DFT results

r²SCAN run on zinc-blende AlAs, substitutional Zn impurity at the Al site, charge -1 finished: displacement of Zn from the lattice site = 0.00 Å
r²SCAN run on zinc-blende CSi, substitutional Zn impurity at the C site, charge +1, 3 unpaired electrons finished: displacement of Zn from the lattice site = 0.00 Å
r²SCAN run on diamond-cubic Ge, substitutional Zn, charge -2 finished: displacement of Zn from the lattice site = 0.00 Å